We ran r²SCAN+rVV10 on RbNpS₂ (space group P6₃/mmc) and found that its site moments (Np) is 3.68 μB and its site moments (S) is -0.03 μB.
When SrCaLaBiO₆ (space group P-4n2) is calculated with r²SCAN, the mean Bader charge (Sr) is 1.65 e, the mean Bader charge (Ca) is 1.56 e, the mean Bader charge (La) is 2.18 e, the mean Bader charge (Bi) is 2.61 e and the mean Bader charge (O) is -1.33 e.
We ran r²SCAN+rVV10 on Y5SbTe5 (space group C2/m) (remark: metallic, and in good metals electrons carry most of the heat) and found that its bulk over shear modulus is 1.61, its longitudinal sound speed is 4.11 km/s, its transverse sound speed is 2.40 km/s, its mean sound speed is 2.66 km/s, its Debye temperature is 251 K and its minimum lattice thermal conductivity is 0.50 W/(m K).
We ran r²SCAN+rVV10 shifted to the HSE06 gap on Rb₄Mg₃Br₁₀ (space group I4/mmm) and found that its onset of direct absorption at 1 per μm is 4.72 eV, its calculated onset above band gap is 0.45 eV, its onset of direct absorption at 10 per μm is 6.23 eV, its direct absorption at 589 nm is 0.00 per μm and its efficiency of an ideal solar cell 0.5 μm thick by direct absorption is 0.0 %.
When La2Rh3CuAs4 (space group P-4m2) is calculated with r²SCAN, the volume is 18.6 Å³ per atom.
We ran r²SCAN on CaGeP (space group P4/nmm) and found that its mean Bader charge (Ca) is 1.45 e, its mean Bader charge (Ge) is 0.01 e and its mean Bader charge (P) is -1.45 e.
When Sr₂Pd₃AsP₂ (space group Immm) is calculated with r²SCAN, the electrons per atom (filled shells, P 3p) is 3.9 and the band centre from the Fermi level (filled shells, P 3p) is -3.77 eV.
We ran r²SCAN on Cs₂CaPuO₆ (space group Fm-3m) and found that its field gradient Vzz (Cs) is 0.00 ×10²¹ V/m², its field gradient Vzz (Ca) is 0.00 ×10²¹ V/m², its field gradient Vzz (Pu) is 0.00 ×10²¹ V/m², its field gradient Vzz (O) is 5.58 ×10²¹ V/m², its field gradient's asymmetry (O) is 0.00 and its quadrupole coupling size (O) is 3.45 MHz.
We ran r²SCAN+rVV10 on C10H13NO3 (space group P-1) and found that its formation energy is -0.27 eV per atom.
When Pd₉GaSb₂ (space group P4/mmm) is calculated with r²SCAN, the formation energy is -0.42 eV per atom.
When Rb₄AgAuP₂ (space group C2/m) is calculated with r²SCAN+rVV10, the distance to the next valence band is 0.43 eV.
We ran r²SCAN on Na₅PaS₅ (space group C2/m) and found that its field gradient Vzz (Pa) is 21.6 ×10²¹ V/m² and its field gradient's asymmetry (Pa) is 0.21.